Computed values

1. Fe5Ni6Al (Immm), -0.75% uniaxial strain along [001]: PBEsol magnetic moment 1.3 μB per atom
2. NbMoN2 (R-3m), at 12 GPa: r²SCAN V/N 10 Å3/atom
3. Nb2BiS6 (C2/m): HSE06 (remark: doubtful: it includes the strain energy of another functional's geometry) heat of formation -0.7 eV atom⁻¹
4. TaMo2Si2C5 (P3m1): revTPSS (remark: doubtful: it includes the strain energy of another functional's geometry) heat of formation 0.1 eV atom⁻¹
5. LaScPd2InGa (Cm): r²SCAN mass density 7.545 g/cc, mean nearest-neighbour distance 2.801 angstrom
6. PdCu2Sn4 (R-3m): PET-OMat-S (machine-learned potential) lowest ω_opt(Γ) (< 0 if imaginary) 55.77 cm⁻¹
7. MgZnGa2Al2O8 (Imm2), -1.5% biaxial (001) strain at constant perpendicular cell length: GW (G0W0 from r2SCAN) absorption edge at α = 10 μm⁻¹ 7.183 eV, reflectance (589 nm) 6.856 %, n(589 nm) 1.709, imaginary refractive index (589 nm) 0.000, n(193 nm) 1.957, imaginary refractive index (193 nm) 0.015
8. Ba2NiP2 (I4/mmm): PET-OMat-S (machine-learned potential) heat of formation -0.7 eV atom⁻¹
9. Hf2SnSSe5 (P3m1): r2SCAN+rVV10 electron band mass 0.44 m0
10. Co2B (I4/mcm), (001) plane strained biaxially by -1.2%: r²SCAN magnetic moment 0.9 μB per atom; vs experiment: unstrained Co2B (I4/mcm): saturation moment per atom = 0.507 μB (printed per 3d atom)
11. Pd2Te (P63/mmc): N12-SX calculated bandgap energy 0.0 eV
12. Bi2GeO5 (Cmc21), -2% biaxial strain in the (100) plane: TM calculated lowest direct band-gap energy E_dir 2.893 eV; vs experiment: Bi2GeO5 (orthorhombic, Cmc21): optical gap = 3.35 eV (powder, nanostructure, from absorption edge near 370 nm, nanosheet microflowers, UV-vis diffuse reflectance)
13. W2HfS5Te (Cm): vdW-DF2 V/N 24 Å3/atom
14. B2AsSb (R3m), cell parameters taken from B2PSb: r²SCAN elastic tensor component C33 357.1 GPa, elastic tensor component C44 105.8 GPa, Poisson's ratio (Hill) 0.199, polycrystalline P-wave velocity 7.162 km/s, transverse wave speed c_T in a polycrystalline solid 4.392 km/s, elastic Debye temperature θ_D 587.4 K
15. TiCo5Al4 (P4/mmm), +3% uniaxial deformation along [110]: OFR2 magnetic moment 0.1 μB per atom
16. ZrPd8 (I4/mmm): LAK DOS near E_F (about ±0.2 eV) 0.803 states/eV per atom